Simulation summary

O vacancy with added F near the SiO₂/4H-SiC(11-20) interface, depth in a-SiO₂ = 0.6 Å, relative to interface 1 / r²SCAN (remark: one site in one model; a metastable level in HSE06; the same calculation in HSE06 missed its lab check) / Et − Ev (+1/0), 4H-SiC 2.41 eV / Et − Ev (0/-1), 4H-SiC 1.44 eV